Cs3ScO3 (P21/c) by r2SCAN+rVV10 → mean Bader basin volume (Cs) 33.9 Å³, mean Bader basin volume (Sc) 10.2 Å³, mean Bader basin volume (O) 19.2 Å³
KIrZnH₆ (P312) by r2SCAN → mean Bader basin volume (K) 22.3 Å³, mean Bader basin volume (Ir) 20.4 Å³, mean Bader basin volume (Zn) 12.8 Å³, mean Bader basin volume (H) 8.2 Å³
Zr4AsN3 (P63/mmc) by r2SCAN → mean Bader basin volume (Zr) 12.4 Å³, mean Bader basin volume (As) 22.5 Å³, mean Bader basin volume (N) 13.0 Å³
TlW₂MoO₈ (P3̄m1) by r2SCAN+U → mean Bader basin volume (Tl) 28.6 Å³, mean Bader basin volume (W) 11.9 Å³, mean Bader basin volume (Mo) 12.4 Å³, mean Bader basin volume (O) 18.0 Å³